Simulation summary

Br4 C6 Na1 O2 [No. 14] by r2SCAN+rVV10 => mean Na on-site force constant 44 N/m, mean C on-site force constant 638 N/m, mean O on-site force constant 398 N/m, mean Br on-site force constant 142 N/m
Ag1 Zr2 [No. 139] by r²SCAN => electron-phonon resistivity at 300 K 27.0 μΩ cm
ordered In0.75Al0.25P [No. 215] by r²SCAN => In root mean square displacement (1D RMSD) at 298 K 0.096 Å, Al root mean square displacement (1D RMSD) at 298 K 0.091 Å, P root mean square displacement (1D RMSD) at 298 K 0.089 Å
AuAl5S8 [F-43m] by r²SCAN => high-frequency dielectric constant 6.50, ionic dielectric constant 4.79, RI 2.55, Δn 0.000, reflectance in the transparent region below the gap 0.191, high-frequency polarizability α_∞ 39.8 Å³ per formula unit
defect chalcopyrite cadmium gallium sulfide [No. 82] by r²SCAN => powder d_eff 13.9 pm/V, maximum SHG coefficient d for parallel pump and harmonic polarizations 19.0 pm/V, Miller's delta 0.168 pm/V
disodium telluride (Na2Te) [No. 225], temperature: 300 K by r2SCAN+rVV10 => ω at 50% κ_ph accumulation (100 nm grains) 54 cm^-1, ω at 90% κ_ph accumulation (100 nm grains) 144 cm^-1
scheelite SrWO4 [I41/a] by r²SCAN => ω_max 937 cm^-1, average phonon frequency 358 cm^-1, Debye temperature from the mean phonon frequency 686 K, maximum phonon gap width Δω_max 375 cm^-1, zero-point vibrational energy (ZPVE) 66.5 meV/atom, c_V(298 K) 0.340 J/g·K
parawollastonite (monocalcium silicate), temperature: 300 K by r²SCAN => heat-carrier mean free path (median) 39 nm, median group velocity of heat-carrying phonons 3.8 km s⁻¹, median heat-carrier lifetime 8.6 ps
N12 P6 S1 Zn4 [No. 217] by r²SCAN => mean phonon frequency ⟨ω⟩ for Zn atoms 178 cm^-1, mean phonon frequency ⟨ω⟩ for P atoms 592 cm^-1, mean phonon frequency ⟨ω⟩ for N atoms 677 cm^-1, mean phonon frequency ⟨ω⟩ for S atoms 267 cm^-1
Ba3LaIrO6 [R-3c] by r²SCAN => total (electronic + ionic) dielectric constant 17.3
Li2TiF6 [P42/mnm] by r²SCAN (remark: without LO-TO splitting) => maximum zone-center phonon frequency (no LO-TO splitting) 710 cm^-1
Ca1 Ge2 O5 [No. 55] by r²SCAN => binding energy E_b of the Frohlich hole polaron 503 meV, binding energy E_b of the Frohlich electron polaron 106 meV
hafnium(IV) sulfide (HfS2) [No. 166] by r2SCAN with spin–orbit coupling (remark: The undoped crystal's own electrons and holes change the coefficient by 10 μV/K or more up to 10¹⁸ per cm³ at 900 K, and the second set's often at heavier doping and lower temperature too. Those values hang on the gap, and on giving electrons and holes the same relaxation time. r2SCAN usually makes a gap too narrow. HSE06 gives these bands a gap of 1.75 eV) => intrinsic Seebeck coefficient at 600 K -329 μV K⁻¹, intrinsic Seebeck coefficient at 900 K -222 μV K⁻¹
K2PtSe2 [Immm] by HSE => high-frequency dielectric constant 5.34, RI 2.31, Δn 0.901, reflectance in the transparent region below the gap 0.157, high-frequency polarizability α_∞ 18.6 Å³ per formula unit
MgZr(PO4)2·4H2O [P-1] by r²SCAN (remark: without LO-TO splitting) => maximum zone-center phonon frequency (no LO-TO splitting) 3773 cm^-1
LaYCu2O2S2 [P4mm], electrons by r2SCAN with spin–orbit coupling => highest power factor normalised by the relaxation time at 300 K 6.6 ×10¹⁰ W/(m K² s), highest power factor normalised by the relaxation time at 600 K 18 ×10¹⁰ W/(m K² s), highest power factor normalised by the relaxation time at 900 K 32 ×10¹⁰ W/(m K² s)